## MnB₃ in C2/m, monoclinic
r²SCAN results
calculated energy gap: 0.00 eV

## HfRbFrF₆ in Cm, monoclinic
DD-r2SCANH with spin-orbit coupling results
calculated energy gap: 11.66 eV